Computed values

formula; space group; theory; result
Na2TlSbF6; R3; r2SCAN meta-GGA; "per-atom electron population of the occupied Sb(5p) states 1.2; antimony 5p band centre (filled states only, valence band top at zero) -4.01 eV; per-atom electron population of the occupied F(2p) states 5.7; fluorine 2p band centre (filled states only, valence band top at zero) -3.14 eV"
RuRh3In4; P4/mmm; r2SCAN meta-GGA; "per-atom electron population of the occupied In(5p) states 2.0; normalized first moment of the occupied In 5p projected density of states about EF -4.05 eV"
ScZrFeNi; F-43m; r2SCAN meta-GGA; "per-atom electron population of the occupied Ni(3d) states 8.8; normalized first moment of the occupied Ni 3d projected density of states about EF -2.52 eV"
YBiO4; I4_1/a; r2SCAN meta-GGA; "per-atom electron population of the occupied Y(4d) states 1.1; yttrium 4d band centre (filled states only, valence band top at zero) -2.30 eV; per-atom electron population of the occupied Bi(6s) states 1.0; bismuth 6s band centre (filled states only, valence band top at zero) -8.27 eV; per-atom electron population of the occupied Bi(6p) states 1.1; bismuth 6p band centre (filled states only, valence band top at zero) -3.57 eV"
GaBF4; Pnma; r2SCAN meta-GGA; "per-atom electron population of the occupied Ga(4s) states 1.9; gallium 4s band centre (filled states only, valence band top at zero) -0.85 eV; per-atom electron population of the occupied Ga(4p) states 0.4; gallium 4p band centre (filled states only, valence band top at zero) -4.10 eV; per-atom electron population of the occupied B(2p) states 0.8; boron 2p band centre (filled states only, valence band top at zero) -6.15 eV"
Ti2SbS; R3m; r2SCAN meta-GGA; "per-atom electron population of the occupied S(3p) states 4.5; normalized first moment of the occupied S 3p projected density of states about EF -6.37 eV"
CaCu2F6; C2/m; r²SCAN+U; "per-atom electron population of the occupied Cu(3d) states 9.1; copper 3d band centre (filled states only, valence band top at zero) -2.63 eV; per-atom electron population of the occupied F(2p) states 5.8; fluorine 2p band centre (filled states only, valence band top at zero) -2.80 eV"
Cu2AuGe; Pnma; r2SCAN meta-GGA; "per-atom electron population of the occupied Ge(4p) states 3.1; normalized first moment of the occupied Ge 4p projected density of states about EF -4.20 eV"
YPd2Al5; Immm; r2SCAN meta-GGA; "per-atom electron population of the occupied Y(4d) states 2.0; normalized first moment of the occupied Y 4d projected density of states about EF -2.33 eV; per-atom electron population of the occupied Pd(4d) states 9.3; normalized first moment of the occupied Pd 4d projected density of states about EF -4.46 eV; per-atom electron population of the occupied Al(3p) states 2.2; normalized first moment of the occupied Al 3p projected density of states about EF -3.70 eV"
C3HAg2N3O3; C2/c; r²SCAN+rVV10; "per-atom electron population of the occupied N(2p) states 3.5; nitrogen 2p band centre (filled states only, valence band top at zero) -5.14 eV; per-atom electron population of the occupied H(1s) states 0.4; hydrogen 1s band centre (filled states only, valence band top at zero) -8.99 eV"
SrNiSn3; I4mm; r2SCAN meta-GGA; "per-atom electron population of the occupied Ni(3d) states 9.0; normalized first moment of the occupied Ni 3d projected density of states about EF -2.03 eV; per-atom electron population of the occupied Sn(5s) states 1.6; normalized first moment of the occupied Sn 5s projected density of states about EF -7.35 eV; per-atom electron population of the occupied Sn(5p) states 2.9; normalized first moment of the occupied Sn 5p projected density of states about EF -3.03 eV"
In3MoO7; P2_1; r²SCAN+U; "per-atom electron population of the occupied O(2p) states 4.9; oxygen 2p band centre (filled states only, valence band top at zero) -3.23 eV"
PbInPuBr6; P-31c; r²SCAN+U; "per-atom electron population of the occupied Pb(6s) states 2.0; lead 6s band centre (filled states only, valence band top at zero) -7.02 eV; per-atom electron population of the occupied Pb(6p) states 1.3; per-atom electron population of the occupied In(5s) states 1.9; indium 5s band centre (filled states only, valence band top at zero) -2.38 eV; per-atom electron population of the occupied In(5p) states 0.7"
BiSc6Te5; C2/m; r²SCAN+rVV10; "per-atom electron population of the occupied Bi(6s) states 1.7; normalized first moment of the occupied Bi 6s projected density of states about EF -11.70 eV; per-atom electron population of the occupied Bi(6p) states 4.0; normalized first moment of the occupied Bi 6p projected density of states about EF -3.06 eV; per-atom electron population of the occupied Sc(3d) states 2.0; normalized first moment of the occupied Sc 3d projected density of states about EF -2.79 eV"
ordered Rb1.5K0.5AuAs; Pm; r²SCAN+rVV10; "per-atom electron population of the occupied As(4s) states 1.8; arsenic 4s band centre (filled states only, valence band top at zero) -9.96 eV; per-atom electron population of the occupied As(4p) states 4.4; arsenic 4p band centre (filled states only, valence band top at zero) -1.61 eV"
LaAg2SnSi; I4mm; r2SCAN meta-GGA; "per-atom electron population of the occupied Sn(5s) states 1.4; normalized first moment of the occupied Sn 5s projected density of states about EF -7.85 eV; per-atom electron population of the occupied Sn(5p) states 3.1; normalized first moment of the occupied Sn 5p projected density of states about EF -2.79 eV; per-atom electron population of the occupied Si(3p) states 3.1; normalized first moment of the occupied Si 3p projected density of states about EF -3.11 eV"
CoAl3O6; R3; r²SCAN+U; "per-atom electron population of the occupied Co(3d) states 7.2; cobalt 3d band centre (filled states only, valence band top at zero) -1.72 eV; per-atom electron population of the occupied Al(3p) states 0.6; aluminum 3p band centre (filled states only, valence band top at zero) -4.21 eV; per-atom electron population of the occupied O(2p) states 5.1; oxygen 2p band centre (filled states only, valence band top at zero) -2.99 eV"
Sc12Cu5In; Immm; r2SCAN meta-GGA; "per-atom electron population of the occupied In(5p) states 3.2; normalized first moment of the occupied In 5p projected density of states about EF -1.83 eV"
YIrB4; Cmmm; r2SCAN meta-GGA; "per-atom electron population of the occupied Y(4d) states 2.0; normalized first moment of the occupied Y 4d projected density of states about EF -4.66 eV; per-atom electron population of the occupied Ir(5d) states 7.6; normalized first moment of the occupied Ir 5d projected density of states about EF -4.33 eV; per-atom electron population of the occupied B(2p) states 2.5; normalized first moment of the occupied B 2p projected density of states about EF -5.25 eV"
C5H11NO2; P2_1/c; r²SCAN+rVV10; "per-atom electron population of the occupied C(2p) states 2.8; carbon 2p band centre (filled states only, valence band top at zero) -3.80 eV; per-atom electron population of the occupied H(1s) states 0.7; hydrogen 1s band centre (filled states only, valence band top at zero) -4.93 eV; per-atom electron population of the occupied O(2p) states 4.6; oxygen 2p band centre (filled states only, valence band top at zero) -2.84 eV"
MgPd6Zn5; Cmmm; r2SCAN meta-GGA; "per-atom electron population of the occupied Pd(4d) states 9.6; normalized first moment of the occupied Pd 4d projected density of states about EF -3.37 eV; per-atom electron population of the occupied Zn(3d) states 10; normalized first moment of the occupied Zn 3d projected density of states about EF -7.51 eV"
RbCuPuTe3; Cmcm; r²SCAN+rVV10; "per-atom electron population of the occupied Rb(4p) states 6.0; rubidium 4p band centre (filled states only, valence band top at zero) -11.17 eV; per-atom electron population of the occupied Cu(3d) states 9.8; copper 3d band centre (filled states only, valence band top at zero) -2.14 eV; per-atom electron population of the occupied Pu(6d) states 2.5; per-atom electron population of the occupied Pu(5f) states 5.2"
Mn3FeRh2As3; Amm2; r2SCAN meta-GGA; "per-atom electron population of the occupied Mn(3d) states 5.5; normalized first moment of the occupied Mn 3d projected density of states about EF -3.39 eV; per-atom electron population of the occupied Fe(3d) states 6.8; normalized first moment of the occupied Fe 3d projected density of states about EF -2.81 eV; per-atom electron population of the occupied Rh(4d) states 8.4; normalized first moment of the occupied Rh 4d projected density of states about EF -2.94 eV"
Nb2Mn4Zn3C3; C2/c; r2SCAN meta-GGA; "per-atom electron population of the occupied C(2p) states 3.4; normalized first moment of the occupied C 2p projected density of states about EF -4.76 eV"